crystal & symmetry & case & functional & remark & result & measured \\
\hline
ordered PbS$_{0.5}$Se$_{0.5}$ & Amm2 & - & WC & doubtful & mean electron mass 0.15 electron masses & - \\
MoReTe4 & P-6m2 & at 3 GPa & DFT-HSE06 & - & calculated band gap 0.00 eV & - \\
Zn$_{6}$SSe$_{5}$ & P3m1 & - & PET-MAD-S 1.6 (machine-learned potential) & - & bulk modulus 63 GPa & - \\
beta-silicon nitride & - & - & DFT-r2SCAN & - & bulk modulus 255 GPa & bulk modulus = 234 GPa (β) \\